r²SCAN+D3(BJ) gives a (10-11)-oriented surface of La4Ga2Al (space group R-3m) (4.4 Å film) a specific surface energy of 0.98 J m⁻².